Computed values

gaseous Si(NH2)(OSiH3)3 was studied in ωB97X-D3(BJ), where its dipole moment equals 1.16 D.
gaseous CuBr (name: copper monobromide) was studied in ωB97M-V without VV10//ωB97X-D3(BJ), where its dipole moment equals 5.03 D.
Within ωB97M-V without VV10//ωB97X-D3(BJ), gaseous NbO(NH2)2 (name: diamidooxoniobium) is found to have a dipole moment of 3.76 D.
a free pair of neutral carbon and germanium atoms (sign convention: + for a positive Ge end, state: lowest found) was studied in scalar-relativistic r²SCAN, where its dipole moment (0.4 Å apart) equals 0.90 D, its dipole moment (0.45 Å apart) equals -0.08 D, its dipole moment (0.5 Å apart) equals -0.28 D, its dipole moment (0.6 Å apart) equals -0.15 D, its dipole moment (0.7 Å apart) equals 0.21 D and its dipole moment (0.8 Å apart) equals 0.62 D.
gaseous Hf(NMe2)2 was studied in PBE0-D3(BJ), where its dipole moment equals 1.22 D, its HOMO energy equals -4.33 eV, its computed HOMO-LUMO gap equals 3.31 eV, its zero-point energy equals 425.6 kJ/mol, its standard entropy at 298 K equals 428 J/(mol K) and its harmonic wavenumber of the strongest infrared band equals 3026 cm-1.
gaseous SiMe(NH2)3 (name: triamino(methyl)silane) was studied in ωB97M-V without VV10//ωB97X-D3(BJ), where its dipole moment equals 0.75 D.
gaseous BH3(PMe3) was studied in PBE0-D3(BJ), where its dipole moment equals 5.17 D, its HOMO energy equals -7.89 eV, its computed HOMO-LUMO gap equals 7.45 eV, its zero-point energy equals 377.0 kJ/mol, its standard entropy at 298 K equals 359 J/(mol K) and its harmonic wavenumber of the strongest infrared band equals 2496 cm-1.
Within PBE0-D3(BJ), gaseous [Al(OtBu)3]2 is found to have a dipole moment of 0.01 D, a HOMO energy of -7.18 eV, a computed HOMO-LUMO gap of 6.90 eV, a zero-point energy of 1998.0 kJ/mol, a standard entropy at 298 K of 1003 J/(mol K) and a harmonic wavenumber of the strongest infrared band of 3130 cm-1.
Within PBE0-D3(BJ), gaseous NbCl4I is found to have a dipole moment of 0.61 D, a HOMO energy of -8.10 eV, a computed HOMO-LUMO gap of 3.81 eV, a zero-point energy of 15.9 kJ/mol, a standard entropy at 298 K of 421 J/(mol K) and a harmonic wavenumber of the strongest infrared band of 400 cm-1.
Within ωB97M-V without VV10//ωB97X-D3(BJ), gaseous La(iPrCp) (name: (isopropylcyclopentadienyl)lanthanum) (remark: a ground state's spin is unsure; spin-contaminated) is found to have a dipole moment of 0.53 D.
gaseous Cu(acac)(PEt3) (acac: acetylacetonato) was studied in PBE0-D3(BJ), where its dipole moment equals 3.26 D, its HOMO energy equals -5.48 eV, its computed HOMO-LUMO gap equals 5.02 eV, its zero-point energy equals 822.0 kJ/mol, its standard entropy at 298 K equals 639 J/(mol K) and its harmonic wavenumber of the strongest infrared band equals 1657 cm-1.
Within scalar-relativistic r²SCAN, a free pair of neutral potassium and cadmium atoms (sign convention: + for a positive Cd end, state: lowest found) is found to have a dipole moment (1.2 Å apart) of -5.15 D, a dipole moment (1.3 Å apart) of -5.77 D, a dipole moment (1.4 Å apart) of -6.20 D, a dipole moment (1.5 Å apart) of -6.48 D, a dipole moment (1.6 Å apart) of -6.65 D and a dipole moment (1.8 Å apart) of -6.81 D.